Computed values

crystal  space group  system  method  remark  result
Ti2CN  I41/amd  Co migration by the vacancy mechanism, an ordered alloy, on Ti's site, paired with a vacancy of Ti  r2SCAN  this method missed its lab check  Q at fixed vacancy concentration 3.53 eV
Pd2B  Pnnm, No. 58  -  r2SCAN + Boltzmann transport  this method missed its lab check  a-axis electron mean free path at 295 K, ρλ/ρph 12.6 nm; λb at 295 K, electron mean free path from (ρλ)_b/ρph,b 10.1 nm; electron mean free path in the c direction at 295 K, as the ρλ product over the electron-phonon resistivity 9.87 nm; electron mean free path along [100], weighted by contribution to the current, at 295 K 13.6 nm; b-axis electron mean free path at 295 K (current-weighted average) 11.1 nm; current-weighted electron mean free path along the c axis at 295 K 11.1 nm
amorphous SiO2 with 4.1 OH per nm²  -  reaction [C4H9O3P]H* + MoCl5 → [C4H9O3P]MoCl4* + HCl at a full inhibitor layer of butylphosphonic acid (bound by BuPO3H2 + OH* → PC4H10O3* + H2O; 3.4 per nm²), 1.45 nm² cell, gas at 10 Pa  transition-state theory on optB88-vdW//r2SCAN+rVV10  not checked against measurements; an unconfirmed saddle; one patch of a glass that a learned potential made; the slab has a lower form; with estimated vibrations  Arrhenius activation energy Ea with the adsorbed state as initial state, T = 400 °C 0.51 eV; log10 of the rate constant from the adsorbed state in s⁻¹ at 400 °C 8.4; log10 of the reaction probability at 400 °C -2.8
F on O's site in amorphous In-Ga-Zn oxide (In:Ga:Zn = 3:1:1)  -  at an O site originally bonded to Ga at 1.85 Å, Ga at 1.95 Å, In at 2.16 Å  DD-PBE0  a learned potential made the glass; not checked against measurements; one site in one model  energy of reaction of ½F2 with the oxygen vacancy of charge 0 to give a filled site of charge +1 (Fermi level at the bottom of the conduction band, negative if energetically favourable) -5.32 eV; energy of reaction of ½F2 with the oxygen vacancy of charge +2 to give a filled site of charge +1 (Fermi level at the bottom of the conduction band, negative if energetically favourable) -3.57 eV